We ran rev-vdW-DF2 on borazine adsorbed on bare Cu(111) (coverage 1.14 per nm², intact) and found that its shortest adsorbate–surface N–Cu distance is 2.29 Å.